Simulation summary

| compound | space group | case | functional | remark | result |
|---|---|---|---|---|---|
| TaNbO5 | C2 | neutral Nb vacancy, 28-atom cell | r²SCAN | - | net spin moment of the cell 1 μB; largest spin moment on one atom 0.430 μB |
| SrB2MnO6 | R-3 | neutral Mn interstitial, 40-atom cell | GGA-PBEsol | - | net spin moment of the cell 19 μB; largest spin moment on one atom 3.927 μB |
| trigonal Ta2SrBa3O9 | P-3m1, #164 | Ir substituting for Ta, 1 out of 4 | TASK | - | net spin moment of the cell 2.014 μB; largest spin moment on one atom 1.212 μB |
| monoclinic SrS2 | C2/c, #15 | P substituting for S, 1 out of 16 | GGA-PBEsol | - | net spin moment of the cell 1 μB; largest spin moment on one atom 0.265 μB |
| tetragonal Nb3Ba2CsO10 | P4/mmm, #123 | neutral Ba monovacancy, 32 atoms per supercell | GGA-PBEsol | doubtful: the moment doesn't fit the electron count, so bands are partly filled on this k-mesh | net spin moment of the cell 1.746 μB; largest spin moment on one atom 0.212 μB |
| monoclinic TaBiBa2O6 | - | Cr substituting for Bi, 1 out of 4 | GGA-PBEsol | - | net spin moment of the cell 3 μB; largest spin moment on one atom 2.463 μB |
| monoclinic Zn4K2SrRb5Ge4 | Cm, #8 | far configuration | PBEsol+D3(BJ) | doubtful | net spin moment of the cell 0.000 μB |
| K4ZnSb2 | R-3m | Ga substituting for Zn, 1 in 4 | r²SCAN0 | - | net spin moment of the cell 1 μB; largest spin moment on one atom 0.044 μB |
| M-TaYO4 | - | Pd substituting for Ta, 1 out of 4 | GGA-PBEsol | - | net spin moment of the cell 1 μB; largest spin moment on one atom 0.272 μB |
| monoclinic Ba2SrNBi | P2/m, #10 | Ge substituting for Bi, 1 out of 6 | HSE | doubtful | net spin moment of the cell 0.250 μB; largest spin moment on one atom 0.081 μB |
| orthorhombic Ni3Ba2NaO6 | Fmmm, #69 | neutral Ba monovacancy (8-fold site), 24 atoms per supercell | HSE | - | net spin moment of the cell 4 μB |
| monoclinic Al2CaO4 | P21/m, #11 | H substituting for O (site 3 of 4), H doping level: 6.25% | TPSS | - | net spin moment of the cell 1 μB; largest spin moment on one atom 0.093 μB |